[r²SCAN] amorphous InGaZnO4 (cooled at 270 K/ps), Ga atom (bonded to 4 O; 3.68 Å from the defect) at an O vacancy holding one H (charge +1; as H on metal; the missing O was bonded to 1 Ga and 3 Zn; nearest metals Ga at 1.8 Å, Zn at 2.1 Å, Zn at 2.3 Å, Zn at 2.8 Å and Zn at 2.9 Å) (remark: such values missed their lab check; a learned potential made the glass): quadrupole coupling C_Q of ⁷¹Ga = -13.8 MHz, field-gradient asymmetry η = 0.86